{"compound": "Tb₄OsCl₄", "space_group": "C2/c", "system": "189Os Mössbauer resonance", "method": "r²SCAN+rVV10", "quadrupole coupling (Os) [mm/s]": 11.67, "field gradient Vzz (Os) [×10²¹ V/m²]": 16.4, "field gradient's asymmetry (Os)": 0.10}
{"compound": "Pb₂OsO₆", "space_group": "P2₁/c", "system": "189Os Mössbauer resonance", "method": "DFT (r2SCAN)", "quadrupole coupling (Os) [mm/s]": 2.66, "field gradient Vzz (Os) [×10²¹ V/m²]": 3.74, "field gradient's asymmetry (Os)": 0.85}
{"compound": "Sc₄OsGa₃", "space_group": "P4/mmm", "system": "189Os Mössbauer resonance", "method": "DFT (r2SCAN)", "quadrupole coupling (Os) [mm/s]": 7.48, "field gradient Vzz (Os) [×10²¹ V/m²]": 10.5, "field gradient's asymmetry (Os)": 0.00}
{"compound": "TlCuOsO5", "space_group": "C2/c", "system": "189Os Mössbauer spectrum", "method": "DFT (r2SCAN)", "quadrupole coupling (Os) [mm/s]": 19.28, "field gradient Vzz (Os) [×10²¹ V/m²]": 27.1, "field gradient's asymmetry (Os)": 0.33}
{"compound": "YThOsGa", "space_group": "Amm2", "system": "189Os Mössbauer spectrum", "method": "DFT (r2SCAN)", "quadrupole coupling (Os) [mm/s]": -24.79, "field gradient Vzz (Os) [×10²¹ V/m²]": -34.8, "field gradient's asymmetry (Os)": 0.19}
{"compound": "NaCd₂OsO₆", "space_group": "P2₁/c", "system": "189Os Mössbauer resonance", "method": "DFT (r2SCAN)", "quadrupole coupling (Os) [mm/s]": -9.68, "field gradient Vzz (Os) [×10²¹ V/m²]": -13.6, "field gradient's asymmetry (Os)": 0.91}
{"compound": "Gd₂RuOsP₂O₂", "space_group": "P4̄m2", "system": "189Os Mössbauer resonance", "method": "DFT (r2SCAN)", "quadrupole coupling (Os) [mm/s]": 16.31, "field gradient Vzz (Os) [×10²¹ V/m²]": 22.9, "field gradient's asymmetry (Os)": 0.00}
{"compound": "CuOsF₆", "space_group": "P3̄1c", "system": "189Os Mössbauer resonance", "method": "DFT (r2SCAN)", "quadrupole coupling (Os) [mm/s]": 3.66, "field gradient Vzz (Os) [×10²¹ V/m²]": 5.15, "field gradient's asymmetry (Os)": 0.00}
{"compound": "ReOs3", "space_group": "P63/mmc", "system": "189Os Mössbauer spectrum", "method": "DFT (r2SCAN)", "quadrupole coupling (Os) [mm/s]": -5.96, "field gradient Vzz (Os) [×10²¹ V/m²]": -8.36, "field gradient's asymmetry (Os)": 0.35}
{"compound": "OsAsTe", "space_group": "P2₁/c", "system": "189Os Mössbauer resonance", "method": "DFT (r2SCAN)", "quadrupole coupling (Os) [mm/s]": 8.29, "field gradient Vzz (Os) [×10²¹ V/m²]": 11.6, "field gradient's asymmetry (Os)": 0.69}
{"compound": "cesium hexafluoroosmate(IV)", "space_group": "I4/mmm", "system": "189Os Mössbauer resonance", "method": "DFT (r2SCAN)", "quadrupole coupling (Os) [mm/s]": 26.86, "field gradient Vzz (Os) [×10²¹ V/m²]": 37.7, "field gradient's asymmetry (Os)": 0.00}
{"compound": "Ac₃Os₂O₁₀", "space_group": "C2/m", "system": "189Os Mössbauer resonance", "method": "DFT (r2SCAN)", "quadrupole coupling (Os) [mm/s]": 13.88, "field gradient Vzz (Os) [×10²¹ V/m²]": 19.5, "field gradient's asymmetry (Os)": 0.78}
{"compound": "CsK₂OsO₄", "space_group": "I4̄m2", "system": "189Os Mössbauer resonance", "method": "DFT (r2SCAN)", "quadrupole coupling (Os) [mm/s]": 46.08, "field gradient Vzz (Os) [×10²¹ V/m²]": 64.7, "field gradient's asymmetry (Os)": 0.39}
{"compound": "Rb₂OsBr₅Cl", "space_group": "I4mm", "system": "189Os Mössbauer resonance", "method": "r²SCAN+rVV10", "quadrupole coupling (Os) [mm/s]": 22.09, "field gradient Vzz (Os) [×10²¹ V/m²]": 31.0, "field gradient's asymmetry (Os)": 0.00}
{"compound": "Ba3ZnOs2O9", "space_group": "P63/mmc", "system": "189Os Mössbauer spectrum", "method": "DFT (r2SCAN)", "quadrupole coupling (Os) [mm/s]": 1.77, "field gradient Vzz (Os) [×10²¹ V/m²]": 2.48, "field gradient's asymmetry (Os)": 0.03}
{"compound": "C₈H₁₂Cl₃N₅Os", "space_group": "C2/c", "system": "189Os Mössbauer resonance", "method": "r²SCAN+rVV10", "quadrupole coupling (Os) [mm/s]": 27.36, "field gradient Vzz (Os) [×10²¹ V/m²]": 38.4, "field gradient's asymmetry (Os)": 0.77}